First-principles data

hexagonal Mo₅Ge₃ (space group P6₃/mcm, #193) by SCAN => spin magnetic moment of Mo 0.13 μB